Calculations on the B_Ga–Zn_Ga complex in hexagonal GaN (charge 0, spin 1/2, about C1 symmetry, nucleus: Ga with 4 N at 1.92 to 1.94 Å, 1.93 Å from the atom with the most spin) with PBEsol on HSE06 geometries (remark: the isotropic part lacks core polarization) yield a ⁶⁹Ga isotropic hyperfine coupling of -82.1 MHz and a ⁶⁹Ga anisotropic hyperfine parameter b (A∥ = a + 2b) of -1.81 MHz.
With r2SCAN on HSE06 geometries, we obtain for Li on Ga's site next to Ti on Ga's site in beta-Ga2O3 (C2/m) (charge 0, spin 1/2, on the Ga site with 4 O at a mean 1.84 Å and the Ga site with 6 O at a mean 2.00 Å, about C1 symmetry, nucleus: Ga with 6 O at 1.92 to 2.08 Å, 2.01 Å from the atom with the most spin) (remark: the isotropic part lacks core polarization; in a test radical the isotropic part was over 25% off the all-electron value) a ⁶⁹Ga isotropic hyperfine coupling of -58.7 MHz and a ⁶⁹Ga anisotropic hyperfine parameter b (A∥ = a + 2b) of -0.57 MHz.